At the transition-state theory on HSE06-D3(BJ)//r²SCAN+rVV10 level, the etch step (*Si)(*SiH)SiF2 + HCl(g) → (*Si)SiClF2 + *SiH2 (HCl breaking the Si-Si chain bond; once the site has reacted with 1 HF) on H-terminated Si(110) (one H per surface Si atom) (1.25 nm² cell) (remark: r2SCAN+rVV10 missed its lab check on barriers) shows a log10 of the forward rate per vacant site (s⁻¹) from the gas at a reactant partial pressure of 1 Torr and 25 °C of -17.3, a log10 of the forward rate per vacant site (s⁻¹) from the gas at a reactant partial pressure of 1 Torr and 250 °C of -8.7, a log10 of the forward rate per vacant site (s⁻¹) from the gas at a reactant partial pressure of 1 Torr and 600 °C of -3.9, a log base 10 of the per-second reaction rate constant of the adsorbed species at 25 °C of -11.4 and a log base 10 of the per-second reaction rate constant of the adsorbed species at 250 °C of -1.5.